- reaction Rh(CH2CHCHCH2)(Cp)* + O* → Rh(CH2CHCCH2)(Cp)* + OH* on Rh(211) precovered with 7.9 O per nm², simulation cell of 1.78 nm² in the surface plane: rev-vdW-DF2 (remark: the barrier may be too high, as the path starts above the reactants' lowest state; the layer rearranges into a higher form than its reference, and a lower one may exist) C-H distance in the transition state (breaking bond) 1.36 Å, H-O distance in the transition state (forming bond) 1.20 Å, magnitude of the transition state's imaginary frequency (rigid slab) 1330 cm-1, net Bader charge on the adsorbate in the transition state -0.32 e, zero-point correction to the forward barrier -0.20 eV